* In2AlP2As (P3m1), +1% biaxial strain in the (0001) plane: r²SCAN strain normal to the (0001) plane -0.533 %
* Al3P2As (P3m1), (0001) in-plane biaxial strain of +0.75%: r²SCAN strain normal to the (0001) plane -0.371 %